adsorbate-free α-Al2O3(0001), ligand transfer O* + SiF4 → O-SiF3* + F*, which hands F to a top Al atom (originally bonded to 3 O), 1.37 nm² cell by r2SCAN+rVV10 → equilibrium length of the newly formed F-Al bond in the optimized product structure 1.66 Å, equilibrium length of the newly formed Si-O bond in the optimized product structure 1.78 Å